First-principles data

1. 4H-SiC in No. 186, Fe in an interstitial position, N↑ − N↓ equivalent to 3 μB at q = +1 and 2 μB at q = 0, higher-lying local minimum at q = +1: HSE06 (remark: such barriers missed their lab check, and real ones can be far lower) non-radiative electron-capture barrier by Marcus theory, starting from charge state +1 0.75 eV, Marcus barrier for hole capture in charge state 0 1.10 eV